First-principles data

the high-temperature BaGeO3 (001)/TiO2 (101) (I41/amd) interface was studied in r²SCAN+rVV10 with HSE06 band edges, where its ΔEv (BaGeO3 relative to TiO2) equals 0.05 eV and its ΔEc (BaGeO3 relative to TiO2) equals 1.96 eV.
Pd3P in contact with AlN (0001) was studied in r²SCAN, where its interfacial energy equals 1.75 J/m².
Within r²SCAN+rVV10, face-centered cubic Au (111) covered by HfO2 (011) (Pbca) (remark: an idealized interface; this method failed its lab check) is found to have a clamped-ion interfacial 1/C of 2.3 m²/F and a clamped-ion EOT penalty of 0.8 Å.
interfacial Ti_Ni in NiSi(100)/Si(111) (2D concentration of 1.3×10¹⁴ atoms per cm²) was studied in r²SCAN (remark: another sort of site lies lower; the contact is strongly strained; an idealized interface; this method failed its lab check), where its E_seg (relative to bulk NiSi) equals -0.61 eV.
Cmcm SrSn(010) on R-3m Ba3As2O8(0001) was studied in r²SCAN+rVV10 (remark: this method failed a lab check: work of separation), where its ideal work of separation equals 0.66 J/m².
Within r²SCAN+rVV10, Fe (110) deposited on SrF2 (111) (remark: this method failed a lab check: a work of adhesion's change between two substrates) is found to have an ideal work of separation of 0.58 J/m², a work of adhesion (capped at twice the metal surface energy) of 0.58 J/m² and a Young's contact angle of 143 °.
Ti2N in contact with c-BN (110) was studied in r²SCAN, where its interfacial energy equals 3.29 J/m².
the Si0.125Ge0.8125Sn0.0625/AlAs heterojunction, strained to GaAs (110) was studied in HSE06 + spin-orbit coupling (remark: this method failed a lab check: barrier for electrons), where its ΔEc (AlAs relative to Si0.125Ge0.8125Sn0.0625) equals 0.010 eV.
Within r²SCAN+rVV10, Pb (001) deposited on CoSi (001) is found to have an ideal work of separation of 1.57 J/m², a work of adhesion (capped at twice the metal surface energy) of 0.93 J/m², a Young's contact angle of 0 ° and a separation between the metal and substrate slabs of 2.14 Å.
Within r²SCAN, O as an interstitial at the interface of C49-TiSi2(131) on Si(111) (1.3×10¹⁴ per cm²) (remark: another sort of site lies lower; an idealized interface; this method failed its lab check) is found to have an energy change on moving the impurity from bulk silicon to the interface of -0.67 eV, a dopant segregation energy, C49-TiSi2 bulk to interface of -2.63 eV, a partitioning energy of the impurity between C49-TiSi2 and Si, referenced to bulk Si of 1.97 eV and an n-SBH shift relative to the undoped interface of -0.04 eV.
Within r²SCAN, Tb in contact with AlN (10-10) is found to have an interfacial energy of 0.92 J/m².
the rhombohedral Y6WO12 (10-11)/SiO2 (101) (I-42d) interface was studied in r²SCAN+rVV10 with HSE06 band edges, where its ΔEv (Y6WO12 relative to SiO2) equals 2.21 eV and its ΔEc (Y6WO12 relative to SiO2) equals -1.20 eV.
Within r²SCAN+rVV10, Rh (111) deposited on Sr-ended SrZrO3 (010) is found to have a separation between the metal and substrate slabs of 2.30 Å.
Within r²SCAN+rVV10, B1 HoN (100) covered by tetragonal AlGaAs2 (100) [zincblende (110)] is found to have an ideal work of separation of 0.91 J/m², a shortest nearest-neighbor distance across the interface of 1.93 Å and an interface dipole of 2.07 eV.
Within r²SCAN+rVV10, cubic PbSe (100) covered by tetragonal KN3 (001) is found to have an ideal work of separation of 0.36 J/m², a shortest nearest-neighbor distance across the interface of 2.89 Å and an interface dipole of -0.29 eV.
Within r²SCAN+rVV10, orthorhombic perovskite YScO3 (001) covered by orthorhombic Sb2Se3 (100) is found to have an ideal work of separation of 0.63 J/m², a shortest nearest-neighbor distance across the interface of 2.11 Å and an interface dipole of 0.35 eV.
Within r²SCAN with HSE06 band edges, Au5Sn in contact with AlP (001) (remark: this method failed its lab check) is found to have an electron injection barrier of 1.04 eV and a hole injection barrier of 1.22 eV.
Within r²SCAN+rVV10, tetragonal SnO2 (110) covered by orthorhombic Pb3O4 (100) is found to have an ideal work of separation of 0.74 J/m², a shortest nearest-neighbor distance across the interface of 2.09 Å and an interface dipole of -0.68 eV.
Within r²SCAN+rVV10 with HSE06 band edges, P63/mmc NiSb(10-11) on Pm-3m BaZrO3(100) (remark: this method failed a lab check: a barrier's change between two metals on one substrate) is found to have an electron injection barrier of 1.61 eV and a hole injection barrier of 3.07 eV.
Within r²SCAN+rVV10, Au (111) deposited on polar orthorhombic hafnia-type ZrO2 (110) (remark: this method failed a lab check: a work of adhesion's change between two substrates) is found to have an ideal work of separation of 1.00 J/m², a work of adhesion (capped at twice the metal surface energy) of 1.00 J/m² and a Young's contact angle of 101 °.
Within r²SCAN+rVV10 with HSE06 band edges, the cubic Hg3S2Cl2 (100)/cubic TbNiSb (100) interface (remark: 4f levels left out) is found to have a ΔEv (Hg3S2Cl2 relative to TbNiSb) of -2.24 eV and a ΔEc (Hg3S2Cl2 relative to TbNiSb) of 0.39 eV.
Within r²SCAN+rVV10, hexagonal LaSeF (10-10) covered by face-centered cubic Pd (100) is found to have a shortest nearest-neighbor distance across the interface of 2.28 Å and an interface dipole of 0.68 eV.
substitutional Al on the Si site at the C49-TiSi2(010)/Si(001) interface (2D concentration of 1.69×10¹⁴ atoms per cm²) was studied in HSE06 (remark: a nearly equal site gives another shift; an idealized interface; the same calculation in r2SCAN failed its lab check), where its electron barrier height equals 0.79 eV and its p-type SBH equals 0.36 eV.
cubic ScNiBi (110) with a hexagonal TaB2 (10-11) overlayer was studied in r²SCAN+rVV10 with HSE06 band edges (remark: this method failed a lab check: a barrier's change between two metals on one substrate), where its electron injection barrier equals 0.18 eV and its hole injection barrier equals 0.02 eV.